- isolated Mn atom adsorbed at the B-type ledge of Cu(111) (triangular microfacet geometry): transition-state theory on RPBE with r2SCAN+rVV10's prefactor (remark: the same calculation in r2SCAN+rVV10 missed its lab check on barriers) jump rate per path parallel to the step at its foot, 25 °C 8.5e+08 s⁻¹, jump rate per path parallel to the step at its foot, 100 °C 4e+09 s⁻¹, jump rate per path parallel to the step at its foot, 250 °C 2.4e+10 s⁻¹, jump rate per path parallel to the step at its foot, 400 °C 6.5e+10 s⁻¹